## V4TiZrN2 in Imma
r2SCAN results
N(E) within ~0.4 eV of EF: 0.795 states/eV per atom
enthalpy of mixing ΔH_mix from the P4/nmm end members TiV2N and ZrV2N: 30.04 meV/atom

## Ca5SrS6 in C2/m
PBEsol results
hole conductivity effective mass (directional harmonic mean): 0.477 m₀
modulus of rigidity (Hill average): 40.25 GPa
Young's modulus E in the Hill approximation: 98.66 GPa
Poisson's ratio (Hill): 0.226
polycrystalline longitudinal sound velocity: 6.277 km s⁻¹

## wurtzite ZnO, substitutional tantalum impurity at the zinc site, 1-in-18 replacement
PBEsol results
substitution energy: 0.9 eV

## Bi2Sb2S3Te3, Cd substituting for Bi in a sheet, 1 in 4
PBEsol results
workfunction: 5.3 eV

## Sn2SrCs2S4 in C2/m, substitutional thallium impurity at the tin site, 1-in-6 replacement
PBEsol+D3(BJ) results
remark: doubtful: it includes the strain energy of another functional's geometry
substitution energy: 0.6 eV

## Al5Cu7Zr in Cm, neutral zirconium-on-aluminum antisite (next to 5 Al, 8 Cu and 1 Zr), 26-atom simulation cell, with respect to the elemental phases
r2SCAN results
ΔEf: 0.9 eV

## TaNb2Si2 in P4/mbm, (100) surface, 10.0 Å film
MS-B86bl results
N(E) within ~0.2 eV of EF: 0.554 states/eV per atom

## Ca2MnBiO6 in C2/m
MACE-MPA-0 (machine-learned potential) results
remark: not the ground state
frequency of the lowest Γ-point optical mode (negative values denote imaginary frequencies): -59.86 cm-1